{"compound": "RhCuAl2", "space_group": "P4/mmm, No. 123", "method": "DFT-r2SCAN", "zz component of the Rh electric-field-gradient tensor in its principal axis system [×10²¹ V/m²]": -1.70, "rhodium electric field gradient (EFG) asymmetry parameter": 0.00, "zz component of the Cu electric-field-gradient tensor in its principal axis system [×10²¹ V/m²]": 0.43, "copper electric field gradient (EFG) asymmetry parameter": 0.00, "magnitude of e²qQ/h at the Cu site [MHz]": 2.29, "position of the highest-frequency peak in the copper NQR spectrum [MHz]": 1.15}